First-principles data

1. La2O3(0001) (hexagonal phase, clean surface), F atom (in F5Mo; bonded to Mo, and to 2 La of the surface; F-Mo 2.07 Å, F-surface La 2.70 to 2.71 Å) of reacted MoF6 (split into F5MoO (with O from the slab, on La) and F (on La)), coverage 0.83 × 10¹⁴ cm⁻²: r2SCAN on r2SCAN+rVV10 geometries (remark: other products may be lower) ground-state QTAIM charge of F -0.77 e
2. fluorinated monoclinic HfO2(-111) with a surface F density of 18.3 × 10¹⁴ cm⁻², surface F atom (bonded to Hf, and to Zr of the adsorbate; 0.1 Å below the adsorbate-free surface's top heavy atom) beside intact adsorbed ZrCl4, coverage 0.76 × 10¹⁴ cm⁻²: r2SCAN on r2SCAN+rVV10 geometries (remark: the surface is metastable, as it has a lower form; partly dissociated, with a bond stretched by over 18%) ground-state QTAIM charge of F -0.74 e, QTAIM charge of F in the presence of the core hole, including the hole's charge 0.00 e
3. B1 magnesium oxide, (B_Mg–F_O) defect complex, charge +2, atom: F with 5 Mg at 2.08 to 2.20 Å, part of the defect: r²SCAN F Bader charge q (ground state) -0.92 e
4. diamond-cubic germanium, (Sb_Ge–F_i) defect complex, at the measured lattice, charge 0, atom: F with 1 Sb at 2.31 Å and 9 Ge at 2.49 to 2.92 Å, part of the defect: r²SCAN F Bader charge q (ground state) -0.85 e
5. single F atom inserted into amorphous W2C, in one cell, at the most stable site, with nearby atoms W 2.01, W 2.16, C 2.45 Å away: r²SCAN (remark: a most stable site has a host atom moved to another place, and a lower one may have been missed; a learned potential made the glass) q_Bader(F) -0.76 e, estimated fluorine partial volume v_F 9.1 Å3, maximum atomic displacement in the host (occurring for C) 2.88 angstrom
6. bare m-ZrO2(-111) surface, F atom (bonded to C; F-C 1.31 Å; one of 2 alike) of intact adsorbed hexafluorobutadiene, coverage 0.75 × 10¹⁴ cm⁻²: r2SCAN on r2SCAN+rVV10 geometries (remark: at best metastable, as a reacted form is lower) ground-state QTAIM charge of F -0.65 e, QTAIM charge of F in the presence of the core hole, including the hole's charge 0.07 e, number of electrons gained by the adsorbate on core-hole formation from Bader analysis, which overestimates the charge transfer 0.18
7. clean (111) surface of rhodium, F atom (bonded to 3 Rh of the surface) of the adsorbed product of the step WF6 → WF5* + F*, coverage 1.01 × 10¹⁴ cm⁻²: r2SCAN on r2SCAN+rVV10 geometries (remark: the product may have lower forms) ground-state QTAIM charge of F -0.62 e, QTAIM charge of F in the presence of the core hole, including the hole's charge -0.04 e, number of electrons gained by the adsorbate on core-hole formation from Bader analysis, which overestimates the charge transfer 0.48
8. (100) surface of Si0.5Ge0.5 with each dimer capped by OH at silicon and H at germanium, the groups alternating sides along the row, F atom (bonded to Si of the surface; F-surface Si 1.63 Å) of reacted SF6 (split into F4S (with no bond to the surface) and 2 × F (on Si)), coverage 0.82 × 10¹⁴ cm⁻²: r2SCAN on r2SCAN+rVV10 geometries (remark: one random arrangement of the alloy; other products may be lower) ground-state QTAIM charge of F -0.87 e, QTAIM charge of F in the presence of the core hole, including the hole's charge -0.07 e, number of electrons gained by the adsorbate on core-hole formation from Bader analysis, which overestimates the charge transfer 0.18